Computed values

Within HSE06 on r2SCAN+rVV10 geometries, an SnS-type monolayer of SnS (at -1% biaxial strain, uniform polarization reversal at fixed lattice) (remark: not checked against measurements; not at this method's own saddle) is found to have an energy barrier for polarization reversal of 74.25 meV per 4-atom cell.
Within PBEsol, monolayer GeSe in the SnS structure (uniform polarization reversal at fixed lattice) (remark: not checked against measurements) is found to have an energy barrier for polarization reversal of 23.16 meV per 4-atom cell.
Within LDA, monolayer SnSe in the SnS structure (at +4% strain along the armchair axis with the other axis held, uniform polarization reversal at fixed lattice) (remark: not checked against measurements) is found to have an energy barrier for polarization reversal of 14.62 meV per 4-atom cell.
monolayer GeS in the SnS structure (at +4% strain along the zigzag axis with the other axis held, uniform polarization reversal at fixed lattice) was studied in r²SCAN (remark: not checked against measurements), where its energy barrier for polarization reversal equals 612.27 meV per 4-atom cell.